First-principles data

compound; symmetry; system; functional; result
MgHg3Cl8; R-3m; -; r2SCAN+SOC; "spin splitting of the valence band 0.00 meV; linear spin-splitting coefficient for holes 0.00 eV Å; conduction band spin-splitting energy 0.00 meV; coefficient α of the linear-in-k spin splitting in the conduction band 0.00 eV Å"
V3Rh3Ir2; Immm; 193Ir Mössbauer spectrum; r²SCAN; Ir Mössbauer isomer shift with respect to iridium metal 1.10 mm/s